According to scalar-relativistic r2SCAN, an isolated pair of neutral In and Ir atoms (lowest electronic state found, the interaction energy over the bare nuclei's repulsion) (remark: not checked against measurements; lacks spin-orbit coupling, which matters here) has an interatomic screening function at 1.8 Å separation of 0.000207, an interatomic screening function at 2 Å separation of 9.15e-06, an interatomic screening function at 2.2 Å separation of -8.13e-05 and an interatomic screening function at 2.4 Å separation of -0.000126. At the r2SCAN+rVV10 level, one Ne atom in compacted SiO2 glass (at one cell's lowest site, centred 3.02 Å from the nearest atom of the undisturbed glass, closest contacts Ne to O 3.03 Å and Ne to O 3.05 Å) (remark: not checked against measurements; the glass is a bond-switching model) shows an energy of solution from the gas phase (negative if energetically favourable) of -0.18 eV and a ZPE term in the dissolution energy of 0.01 eV. At the HSE06 on r2SCAN geometries level, an O atom (bonded to 2 In and 1 Ga; 3.04 Å from the defect) at an O vacancy (charge 0; the missing O was bonded to 2 Ga and 1 Zn; nearest metals Ga at 1.4 Å, Ga at 1.5 Å, Zn at 2.8 Å, In at 2.9 Å and In at 3.4 Å) in glassy InGaZnO4 (remark: such values missed their lab check; a learned potential made the glass; includes a lasting rearrangement of the glass) shows a ¹⁷O quadrupole coupling C_Q (eQV_zz/h) of -5.29 MHz. At the scalar-relativistic PBE0 level, an isolated system of one neutral nickel atom and one neutral silver atom (lowest-lying state found, classical elastic scattering, repulsive part of the interaction, vs. relative kinetic energy) (remark: not checked against measurements) shows a diffusion cross-section Q⁽¹⁾ at E = 100 eV of 4.15 Å², a diffusion cross-section Q⁽¹⁾ at E = 300 eV of 2.60 Å², a diffusion cross-section Q⁽¹⁾ at E = 1000 eV of 1.42 Å² and a diffusion cross-section Q⁽¹⁾ at E = 3000 eV of 0.776 Å². According to scalar-relativistic r2SCAN, an isolated system of one neutral cobalt atom and one neutral yttrium atom (lowest-lying state found, unrestricted orbitals) has a net number of unpaired spins at a separation of 0.6 Å of 2, a net number of unpaired spins at a separation of 0.7 Å of 0.00, a net number of unpaired spins at a separation of 0.8 Å of 0.00, a net number of unpaired spins at a separation of 0.9 Å of 0.00, a net number of unpaired spins at a separation of 1 Å of 0.00 and a net number of unpaired spins at a separation of 1.1 Å of 0.00. At the HSE06 on r2SCAN geometries level, Ni migration by the vacancy mechanism in HfN [Fm-3m] (on N's site, paired with a vacancy of N) (remark: not checked against measurements; a hybrid on so coarse a k-mesh is unreliable in a metal; activation energies built on it missed their lab check) shows a migration barrier in all three dimensions of 3.23 eV and a highest transition-state energy among the impurity hops, referenced to the ground-state impurity–vacancy complex of 3.23 eV. According to r2SCAN+rVV10, the etch step (*Si)2(*SiCl)SiCl + HF(g) → (*Si)2SiClF + *SiHCl (HF breaking the Si-Si dimer bond) on Si(100)-(2×1), with one Cl on each dimer atom (1.18 nm² cell) (remark: its k-points omit Γ, so the gap may be too wide) has a slab valence band maximum (VBM) including surface states, relative to vacuum, before reaction of -6.21 eV and a position of the slab's lowest empty level prior to reaction, with the vacuum level set to zero of -4.71 eV. At the r2SCAN-D4//ωB97X-D3(BJ) level, the gas-phase abstraction Ti(N(CH3)2)3Cp + H → Ti(CH3NCH2)(N(CH3)2)2Cp + H2 (remark: the same calculation in ωB97M-V missed its lab check on activation energies) shows an enthalpy of activation at 298 K (doublet pathway, from separated reactants) of -24.6 kJ mol⁻¹. At the DFT-HSE06 level, Ag_{Si} in β-silicon nitride [P6_3/m, no. 176] (overall spin moment 4 μB when the defect charge is +1, 3 μB when it is 0) (remark: the spin is unsure) shows a mass-weighted atomic displacement between the relaxed +1 and 0 charge states of 1.58 amu^½ Å and a max. atomic displacement, +1/0 of 0.12 Å. At the DFT-r2SCAN level, SiC [P63mc] (4H polytype, in shear on (11-22) along [-1-123], other stresses relaxed) shows an E_strain at shear strain γ = 21% of 230.0 meV/atom, an E_strain at shear strain γ = 24.5% of 301.9 meV/atom, an E_strain at shear strain γ = 28% of 379.0 meV/atom, an E_strain at shear strain γ = 31.5% of 459.3 meV/atom, an E_strain at shear strain γ = 33.2% of 500.2 meV/atom and an E_strain at shear strain γ = 34.1% of 520.4 meV/atom. According to PBE0-D3(BJ) on r2SCAN+rVV10 geometries, the reaction P-O + H2 → P-H + H-O of one molecule with one P-O bond in Si32P4O74 supercell representing PSG with Si/P = 8 (breaking one 1.58 Å bond picked to give a low-energy product, where the target P has 4 bonds to O and the outgoing O has 1 to P and 1 to Si, meeting at 147°) (remark: barely checked against measurements; the glass is a bond-switching model; probably about 0.2 eV too low, to judge by coupled cluster on molecules; the highest of 2 saddles; the H passes by way of another atom; a higher saddle may lie on the way) has a ΔE‡ (relative to the separated gas molecule and glass) of 2.08 eV and a barrier height from the molecule's lowest-energy configuration adjacent to the bond of 2.14 eV. According to r2SCAN with semicore states, an O atom (bonded to 4 In at 2.19 to 2.27 Å) in a-In-Zn-O (cation ratio In:Zn = 5:1) (quenched sample no. 1, free of defects) (remark: such values missed their lab check; a learned potential made the glass) has a ¹⁷O quadrupole coupling C_Q (eQV_zz/h) of 1.24 MHz. According to B2GP-PLYP-D3(BJ)//ωB97X-D3(BJ), the gas-phase ion-pair formation e⁻ + NEt2 → NEt⁺ (rearranged) + C2H5⁻ + e⁻ (parent molecule: diethylaminyl radical) (remark: not checked against measurements) has a 0 K thermochemical limit for the reaction of 10.28 eV. At the rev-vdW-DF2 level, CH3CHOH adsorbed on a (0001) ruthenium surface already carrying 1.9 ethylcyclopentadienyl ligands per square nanometer (surface cell area 1.59 nm²) shows an O–H bond length in the adsorbate of 0.99 Å. According to DFT-HSE06, Au_{Ga} in wurtzite gallium(III) nitride has a distance between Au and its nearest neighbor N in the -2 charge state of 2.13 Å and a displacement of Au from the lattice site in charge state -2 of 0.39 Å. According to RPBE + transition-state theory with r2SCAN vibrations, palladium silicide [P-62m, no. 189] (at stoichiometry) (remark: the same calculation in r2SCAN missed its lab check on diffusion in compounds; the vibrations may not be converged with the k-points; a lower path may exist; may depend on the cell's size; the crystal distorts easily, so it may depend on the cell; may be far off, as the crystal is nearly unstable) has a log10[D_Si (cm² s⁻¹)] for net mass transport, not tracer diffusion, at 100 °C, ⊥ c of -40.7, a log10[D_Si (cm² s⁻¹)] for net mass transport, not tracer diffusion, at 300 °C, ⊥ c of -27.9 and a log10[D_Si (cm² s⁻¹)] for net mass transport, not tracer diffusion, at 400 °C, ⊥ c of -24.3. According to harmonic transition-state theory on RPBE//rev-vdW-DF2, the surface reaction MoO2Cl2_ads → MoOCl2_ads + O_ads on Mo(321) with 10.8 × 10¹⁴ cm⁻² of preadsorbed H (surface cell area 1.11 nm²) (remark: a pose with a barely broken bond is lower; an adsorbed state may be short-lived; it may split as it lands; the layer rearranges into a higher form than its reference, and a lower one may exist; may be too fast, as any rise to the separated fragments isn't counted) has a log10 k_fwd (s⁻¹) at 200 °C of 9.6, a log10 k_fwd (s⁻¹) at 300 °C of 10.3 and a log10 k_fwd (s⁻¹) at 400 °C of 10.7. At the RPBE level, iridium [Fm-3m, no. 225] ([221] tensile deformation with full transverse and shear relaxation) (remark: not checked against measurements; in r2SCAN an instability sets in before the peak) shows an engineering strain corresponding to the ideal tensile strength of 10 %. According to r2SCAN-D4/SMD//B3LYP-D4, Si–N bond scission by water in the aqueous phase for silicon oxynitride modeled as the Si(OSiH3)2(NH2)-NHSiH3 cluster (neat H₂O, associative path, 3 added explicit H₂O) (remark: this method missed its lab check; ωB97M-V's Si-N barriers are far below those from measured etch rates) has a Gibbs free energy barrier at 25 °C (largest rise from the reactants or any preceding minimum) of 66.7 kJ mol⁻¹ and a log10 of the Eyring rate constant per bond (s⁻¹) in pure water at 25 °C of 1.1. At the ωB97M-V/C-PCM//B3LYP-D4 with no outer waters and a literature proton hydration energy level, the proton dissociation step [Ga(NO3)(H2O)5]^2+ <=> [Ga(NO3)(OH)(H2O)4]^+ + H^+ in water (ligand, in any protonation state: nitrate) (remark: the same calculation in ωB97M-V/SMD missed its lab check) shows an acidity constant pK_a at 25 °C of -9.3. According to DFT-r2SCAN, Co_{Si} in sinoite (disilicon dinitride oxide) (lowest-energy structure taken separately for each charge) (remark: not checked against measurements) has a transition level ε(0/1-) measured from the VBM of 1.24 eV, a pressure coefficient of the (0/-1) charge transition level with respect to the valence band edge of 22 meV/GPa and a pressure coefficient of the (0/-1) transition level relative to the conduction band, as depth below the CBM of 45 meV/GPa. According to r2SCAN+rVV10, Mo_{In} in zinc-blende indium(III) phosphide (remark: this charge state isn't settled) has a distance between Mo and its nearest neighbor P in the 0 charge state of 2.37 Å and a displacement of Mo from the lattice site in charge state 0 of 0.03 Å. According to PBE0-D3(BJ)/SMD//B3LYP-D4, Si-F acid hydrolysis of Si(SiH3)3-F with H3O⁺ (halogen-etched Si cluster model, aqueous) (3 extra explicit H2O, [etchant] = 1 M, direct route, no adduct) (remark: this method missed its lab check; a structure keeps a stray imaginary mode; rough, as its top isn't a saddle; probably too high, as the hydronium must stay beside the bond) has a Gibbs free energy barrier at 25 °C (largest rise from the reactants or any preceding minimum) of 89.3 kJ mol⁻¹ and a log10 of the pseudo-first-order Eyring rate constant per bond in s⁻¹ at 25 °C and 1 mol/L etchant of -2.8. According to PBEsol + Kubo-Greenwood, Ni lattice sites left vacant at random in nickel monosilicide [Pnma, no. 62] (c = 3.1/100 per lattice site, or 6% relative to Ni sites only, static ions, directional average) (remark: not checked against measurements) has a residual (zero-temperature) resistivity of 30.2 μΩ cm and a residual resistivity per unit defect concentration of 9.7 μΩ cm per % of sites. At the HSE06 on r2SCAN+rVV10 geometries level, layered hexagonal GaN co-doped with 25 cat% Mg and 25 cat% Ti, held flat (0 GPa, Ga24Mg12Ti12N48 quasirandom supercell, single configuration) (remark: not checked against measurements) shows a ΔE vs. wurtzite (B4) of 158.1 meV per formula unit. According to r2SCAN on HSE06 geometries, interstitial O in β-Ga2O3 [C2/m] (charge +1, spin 1/2, about C1 symmetry, nucleus: Ga with 4 O at 1.79 to 2.05 Å, 2.39 Å from the atom with the most spin) (remark: the isotropic part lacks core polarization; in a test radical the isotropic part was over 25% off the all-electron value) has an A_iso(⁶⁹Ga) of -7.02 MHz and a dipolar hyperfine coupling T(⁶⁹Ga) (A∥ = A_iso + 2T) of 1.09 MHz. According to r2SCAN with HSE06 band edges, Cr_{i} in β-molybdenum disilicide [P6_222, no. 180] (remark: a lower state may be missing; a charge may not be stable; this method missed its lab check) has a max. stable charge state q of 2 e and a lower end of the stable charge-state range of -2 e. According to rev-vdW-DF2, the reaction acac* → CH3CCHC(CH3)O* + O* on Al/Sc-terminated Al3Sc(111) (acac: acetylacetonate) (remark: this method missed its lab check) has an Ea from the adsorbed reactant of 0.28 eV. At the PBE0-D3(BJ)//ωB97X-D3(BJ) level, gas-phase ligand exchange between PtCl2(CO)2 and BH3 to form PtHCl(CO)2 and BH2Cl (remark: not checked against measurements) shows a H(products) − H(reactants) at 298 K of -77.6 kJ mol⁻¹. According to DFT-r2SCAN, an H that isn't a hydroxyl's at an O vacancy holding one H (charge 0; with one electron trapped on metals) in a-In-Ga-O (cation ratio In:Ga = 1:5) (remark: not checked against measurements; a learned potential made the glass; such forms are almost never the stable ones; some sites may ionize in a larger cell; some sites aren't minima in HSE06) has a ¹H hyperfine Fermi contact term (13-site average) of 49 MHz, a minimum isotropic ¹H hyperfine coupling constant over 13 sites of 6 MHz, an isotropic ¹H HFCC (max. of 13 sites) of 180 MHz, a 1σ spread in A_iso(¹H) across 13 sites of 51 MHz, an isotropic ¹H hyperfine coupling (mean over the 7 sites where it's bonded to 2 Ga) of 22 MHz and an isotropic ¹H hyperfine coupling (mean over the 4 sites where it's bonded to 1 In and 1 Ga) of 81 MHz. At the ωB97M-V//ωB97X-D3(BJ) level, the gas-phase dissociation SnMeF⁺ → SnMe + F⁺ (remark: not checked against measurements) shows a fragmentation energy at 0 K of 13.83 eV. At the transition-state theory on r2SCAN+rVV10 level, the reaction acetone → C3H5O* + H* (by C-H scission, on the surface's metal atoms) on bare TiN(100) slab (1.16 nm² supercell, gas pressure 10 Pa) (remark: this method missed its lab check on sticking probabilities; assumes that the H is carried off) shows a log10(r_net / s⁻¹) per site at 150 °C, competing reactions neglected of 1.9, a log10(r_net / s⁻¹) per site at 250 °C, competing reactions neglected of 2.2, a log10(r_net / s⁻¹) per site at 350 °C, competing reactions neglected of 1.8 and a log10(r_net / s⁻¹) per site at 450 °C, competing reactions neglected of 1.5.